Computed values

We ran SOGGA11 on Sr2LaMn2O7 [I4mm] (spins ferromagnetic) (remark: doubtful: it includes the strain energy of another functional's geometry) and found that its ΔHf is -2.1 eV atom⁻¹. When CaNiCl4 [I4/mcm] is calculated with r2SCAN, the ΔHf is -1.7 eV atom⁻¹. When monoclinic V2AlO6 [#12] is calculated with PBEsol, the ΔHf is -2.5 eV atom⁻¹. When InSbSe4 [C2/m] is calculated with r2SCAN+rVV10 (remark: doubtful: it includes the strain energy of another functional's geometry), the ΔHf is -0.3 eV atom⁻¹. When triclinic V2FePtNi4Pd4 [#1] is calculated with HSE06 (remark: doubtful: the cell isn't fully relaxed), the ΔHf is -0.4 eV atom⁻¹. When In3Au2Sb5 [C2/m] is calculated with r2SCAN, the ΔHf is 0.0 eV atom⁻¹. We ran PBEsol on cubic Cs2RbIrO6 [#225] and found that its ΔHf is -1.1 eV atom⁻¹. We ran PET-MAD-S 1.6 (machine-learned potential) on trigonal Li3LaAs2 [#164] and found that its ΔHf is -1.2 eV atom⁻¹. When GaBSi4Sb2 [I-4] is calculated with PET-MAD-S 1.6 (machine-learned potential), the ΔHf is 0.1 eV atom⁻¹. When orthorhombic HfIrNi [#63] is calculated with PBEsol, the ΔHf is -0.7 eV atom⁻¹. We ran r2SCAN on monoclinic Mg2Cu3ZnS6 [#10] and found that its ΔHf is -0.7 eV atom⁻¹. When orthorhombic Sr12Ag2TlIn [#65] is calculated with mBEEF (remark: doubtful: it includes the strain energy of another functional's geometry), the ΔHf is -0.2 eV atom⁻¹. When monoclinic Co3CuNi4 [#8] is calculated with PBEsol, the ΔHf is 0.0 eV atom⁻¹. When orthorhombic Ca2Ir2Pb [#71] is calculated with PET-OMAD-S (machine-learned potential), the ΔHf is -0.3 eV atom⁻¹. We ran revTPSS on monoclinic ordered GeS1.5Se0.5 [#6] (remark: doubtful: it includes the strain energy of another functional's geometry) and found that its ΔHf is -0.2 eV atom⁻¹. We ran AM05 on rhombohedral In3GaAsSb3 [#160] (remark: doubtful: it includes the strain energy of another functional's geometry) and found that its ΔHf is -0.1 eV atom⁻¹. We ran SCAN on tetragonal Ti2WAl [#123] and found that its ΔHf is -0.3 eV atom⁻¹. When cubic ordered Mg0.25Hg0.75S [#215] is calculated with PBEsol, the ΔHf is -0.5 eV atom⁻¹. We ran PET-OMat-S (machine-learned potential) on tetragonal Nb2VSi2 [#127] and found that its ΔHf is -0.6 eV atom⁻¹. We ran PBEsol on triclinic MgAgInSe2S [#1] (P1-ordered, unlike-pair fraction 50%) and found that its ΔHf is -0.7 eV atom⁻¹. When monoclinic K2LaSbTe3S [#6] is calculated with rVV10, the ΔHf is -1.1 eV atom⁻¹. When NbTi3P2 [I4mm] is calculated with PBEsol, the ΔHf is -1.1 eV atom⁻¹. We ran MACE-MPA-0 (machine-learned potential) on Pt7Ag [Fm-3m] and found that its ΔHf is 0.0 eV atom⁻¹. When orthorhombic Sn5Pb3Si2 [#44] is calculated with PBEsol, the ΔHf is 0.2 eV atom⁻¹. We ran LAK on monoclinic ordered WGe0.75Si1.25 [#8] and found that its ΔHf is 0.0 eV atom⁻¹. When rhombohedral TiSn2Te6 [#148] is calculated with OFR2 (remark: doubtful: it includes the strain energy of another functional's geometry), the ΔHf is -0.3 eV atom⁻¹. We ran r2SCAN+D3(BJ) on AuSnBi [R-3m] and found that its ΔHf is 0.0 eV atom⁻¹. When rhombohedral Ga4BP4Sb [#160] is calculated with PBEsol, the ΔHf is -0.1 eV atom⁻¹. When monoclinic CoNi [#12] is calculated with r2SCAN, the ΔHf is 0.0 eV atom⁻¹. We ran r2SCAN on orthorhombic Mg2Pb3S3Se2 [#44] and found that its ΔHf is -1.0 eV atom⁻¹. We ran r2SCAN+SOC on tetragonal AgCu3Al3 [#107] and found that its ΔHf is -0.1 eV atom⁻¹. When tetragonal Sr3Sc2O6 [#139] is calculated with MACE-MPA-0 (machine-learned potential), the ΔHf is -3.2 eV atom⁻¹.